Computed values

InGaZnO4 (space group P2/m), interstitial H next to interstitial H, an ordered alloy by PBE0 (remark: at or just beyond a band edge in HSE06) => E(2+/0) - E_VBM 3.43 eV, E_CBM - E(2+/0) 0.25 eV
InSbSe (space group Cm), I on Se's site, site 2a at 0.89 0 0.22 by DD-RSH-CAM (remark: further charges may be stable) => E(+/-) - E_VBM 1.55 eV, E_CBM - E(+/-) 0.22 eV
La3AgSiS7 (space group P6_3, no. 173), S_Si center by r²SCAN with HSE06 band edges => E(2+/+) - E_VBM 0.67 eV, E_CBM - E(2+/+) 2.13 eV, E(+/0) - E_VBM 1.01 eV, E_CBM - E(+/0) 1.79 eV, E(0/-) - E_VBM 1.67 eV, E_CBM - E(0/-) 1.13 eV
6H-ZnS (space group P6_3mc, no. 186), Cu_Zn center, site 2b at 1/3 2/3 0.83 by r²SCAN with HSE06 band edges (remark: further charges may be stable) => E(0/-) - E_VBM 1.16 eV, E_CBM - E(0/-) 2.23 eV [experimental value: ZnS (phase not stated): defect level above the valence band 1250 meV (for Cu, acceptor); ZnS (zinc blende, F-43m): defect level above the valence band 1.2 eV (for Cu, acceptor)]